{"compound": "OH-terminated amorphous SiO₂ (4.1 OH nm⁻²)", "system": "band of the Si-O stretch of OH bonded to Si (the 2nd highest in wavenumber of 3 such; 2 modes per cell) at the reacting site before the step O-H* + O-SiMe2(NMe2)* → (O)2SiMe2* + HNMe2 (earlier: SiMe2(NMe2)2 binds at O-H and loses NMe2 as HNMe2), 1.5 nm² cell", "method": "DFT-PBEsol", "remark": "such values missed their lab check in r2SCAN+rVV10; one small patch, and a learned potential made the glass", "mean harmonic wavenumber weighted by IR intensity [cm^-1]": 984}